Simulation summary

Compound & Symmetry & Method & Formation enthalpy [eV/atom] \\
\hline
RbMn$_{4}$SbTe$_{3}$ & Cmcm & r2SCAN+rVV10 & -0.60 \\